BaCuNi (space group P6̄m2, #187) was studied in PBEsol, where its lowest q = 0 optical phonon frequency ν_opt (minus sign if imaginary) equals 91.21 cm-1, its phonon-limited basal-plane resistivity at 300 K equals 11.45 μΩ-cm, its c-axis ρ_e-ph at 300 K equals 28.61 μΩ-cm, its λ_e-ph equals 0.155 and its electron mean free path at 300 K equals 12.27 nm.